Calculated properties

[r2SCAN+rVV10] SnNb2O6 [C2/c]: heat of formation = -2.64 eV per atom